{"formula": "chalcopyrite cadmium tin diarsenide", "sg": "I-42d, tetragonal", "xc": "AM05", "heat of formation [eV/atom]": -0.1, "experiment": "formation enthalpy -60.7 kJ/mol"}
{"formula": "MgGaF5", "sg": "C2/c, monoclinic", "xc": "r²SCAN", "heat of formation [eV/atom]": -3.3}
{"formula": "AgCd2AlTe4", "sg": "I-42m, tetragonal", "xc": "MS2", "remark": "doubtful: it includes the strain energy of another functional's geometry", "heat of formation [eV/atom]": -0.4}
{"formula": "Co2Ga2Sn", "sg": "P-3m1, trigonal", "xc": "HSE", "heat of formation [eV/atom]": 0.1}
{"formula": "C4N5Te3", "sg": "P-1", "xc": "PET-OMat-S (machine-learned potential)", "remark": "doubtful: it includes the strain energy of another functional's geometry", "heat of formation [eV/atom]": 0.5}
{"formula": "ZrTa5C4", "sg": "P3m1, trigonal", "xc": "DFT-LDA", "heat of formation [eV/atom]": -0.4}
{"formula": "RbAlSe2O8", "sg": "P-3m1, trigonal", "xc": "r²SCAN", "heat of formation [eV/atom]": -1.5}
{"formula": "PbSrBiSbO6", "sg": "F-43m", "xc": "MS-PBEl", "heat of formation [eV/atom]": -1.5}
{"formula": "Mg3SSeTe", "sg": "Imm2", "xc": "BLYP+D3(BJ)", "heat of formation [eV/atom]": -1.4}
{"formula": "Zn2Pb2AsP2Sb", "sg": "P1, triclinic", "xc": "GGA-PBEsol", "heat of formation [eV/atom]": 0.1}
{"formula": "Cd4SnS2Se3", "sg": "R-3m, rhombohedral", "xc": "GGA-PBEsol", "heat of formation [eV/atom]": -0.5}
{"formula": "GaAlNSb", "sg": "Cm", "case": "Cm order with 58% unlike pairs", "xc": "GGA-PBEsol", "heat of formation [eV/atom]": -0.3}
{"formula": "MgZnO2", "sg": "R3m", "xc": "SevenNet-0 (machine-learned potential)", "heat of formation [eV/atom]": -2.1}
{"formula": "Ga5N2As2Sb", "sg": "Cm, monoclinic", "xc": "GGA-PBEsol", "heat of formation [eV/atom]": -0.1}
{"formula": "MgBeZn4S6", "sg": "Cm", "xc": "HSE", "heat of formation [eV/atom]": -1.1}
{"formula": "CdHgZn3Se5", "sg": "R3m", "xc": "GGA-PBEsol", "heat of formation [eV/atom]": -0.5}
{"formula": "Be4FePb", "sg": "F-43m, cubic", "xc": "AM05", "heat of formation [eV/atom]": 0.3}
{"formula": "HgZn2SeTe2", "sg": "C222, orthorhombic", "xc": "MACE-MPA-0 (machine-learned potential)", "heat of formation [eV/atom]": -0.3}
{"formula": "Mn3Ni5", "sg": "Cmmm, orthorhombic", "xc": "PET-OMat-S (machine-learned potential)", "heat of formation [eV/atom]": -0.1}
{"formula": "Sc2FeAl4Ga2", "sg": "I4/mmm, tetragonal", "xc": "HSE", "heat of formation [eV/atom]": -0.3}
{"formula": "Co3CuAl4", "sg": "P2/m, monoclinic", "xc": "r²SCAN", "heat of formation [eV/atom]": -0.4}
{"formula": "Ni2CoPb", "sg": "F-43m, cubic", "xc": "RPA@PBEsol", "remark": "doubtful: it includes the strain energy of another functional's geometry", "heat of formation [eV/atom]": 0.3}
{"formula": "NbSn2S6", "sg": "R-3", "xc": "PET-OMat-S (machine-learned potential)", "remark": "doubtful: it includes the strain energy of another functional's geometry", "heat of formation [eV/atom]": -0.5}
{"formula": "In3Ga5N5As3", "sg": "Pmm2, orthorhombic", "xc": "GGA-PBEsol", "heat of formation [eV/atom]": -0.1}